Calculations on a zirconium dopant on a titanium site in orthorhombic BaTiO₃ (25% Zr) with HSE06 hybrid DFT yield a mean dopant–neighbour distance over the 6 closest atoms of 2.097 angstrom. Calculations on a cesium dopant on a barium site in BaMgAg₂In intermetallic (I4̄m2, #119) (1 in 5) with r2SCAN meta-GGA yield a lattice constant a of 4.611 angstrom, a c lattice constant of 12.69 angstrom, a mean dopant–neighbour distance over the 16 closest atoms of 3.774 angstrom and a per-atom volume change ΔV/V_0 of 1.453 %.